Sc5Ti3N8 in R-3m, No. 166 was studied in r2SCAN, for the best-conducting or the mean polarisation, where its first plasmon energy Ep (best-conducting or mean polarisation) equals 1.78 eV.
Pm4HgS2 in Cmcm, No. 63 was studied in r2SCAN+rVV10 (remark: 4f moments left out; the magnetic order is undecided), where its maximum on-site magnetic moment equals 0.08 Bohr magnetons, its saturation magnetic polarisation Js equals 0.05 T and its Fermi-level spin polarization magnitude equals 3 %.
Within r2SCAN, averaged at 300 K, over all directions, NaSCN in Pnma, No. 62 is found to have a mean hole effective mass mh* of 2.05 m_e.
Y4CI5 in C2/m, No. 12 was studied in r2SCAN, for the best-conducting or the mean polarisation, where its first plasmon energy Ep (best-conducting or mean polarisation) equals 0.87 eV.